Computed values

PbSiO3 (space group Pm-3m); DFT-PBEsol (remark: doubtful); mass density: 9.200 g cm⁻³; vs expt.: PbSiO3 (alamosite, monoclinic, P2/c): density 6.49 g/cm³
PbSiGe18 (space group Pm); DFT-PBEsol; mass density: 5.460 g cm⁻³; average distance from each atom to its closest neighbor: 2.456 Å; a-axis length: 7.024 Å; cell parameter along the b axis: 4.041 Å; c: 16.70 Å; lattice angle β of the conventional cell: 98.21 °
zircon-type YPO4; DFT-PBEsol; mass density: 4.292 g cm⁻³; average distance from each atom to its closest neighbor: 1.673 Å; a-axis length: 6.883 Å; c: 6.006 Å; P–neighbour distance averaged over the 4 closest atoms: 1.549 Å; vs expt.: density 4.277 g/cm³ (xenotime, X-ray density), a = 6.89, c = 6.04 Å (xenotime)
In6Te2SeS3 (space group Cm); PBE+D3(BJ); mass density: 5.206 g cm⁻³; average distance from each atom to its closest neighbor: 2.637 Å; a-axis length: 7.034 Å; cell parameter along the b axis: 12.18 Å; c: 8.651 Å; lattice angle β of the conventional cell: 105.6 °
PdPt3Ge2Si2 (space group Pm); DFT-PBEsol; mass density: 11.99 g cm⁻³; average distance from each atom to its closest neighbor: 2.454 Å; a-axis length: 5.709 Å; cell parameter along the b axis: 3.598 Å; c: 6.022 Å; lattice angle β of the conventional cell: 90.07 °
BiSbNb2Cl16 (space group C2); PBE+D3(BJ); mass density: 3.154 g cm⁻³; average distance from each atom to its closest neighbor: 2.384 Å; a-axis length: 12.42 Å; cell parameter along the b axis: 15.01 Å; c: 7.338 Å; lattice angle β of the conventional cell: 123.5 °
In2H2ClF3 (space group Fmmm); DFT-PBE; mass density: 3.635 g cm⁻³; average distance from each atom to its closest neighbor: 2.052 Å; a-axis length: 7.411 Å; cell parameter along the b axis: 8.502 Å; c: 9.400 Å; F–neighbour distance averaged over the 2 closest atoms: 2.142 Å
TaSnSi8C10 (space group Pm); DFT-PBE; mass density: 4.684 g cm⁻³; average distance from each atom to its closest neighbor: 1.919 Å; a-axis length: 5.443 Å; cell parameter along the b axis: 3.160 Å; c: 13.41 Å; lattice angle β of the conventional cell: 98.09 °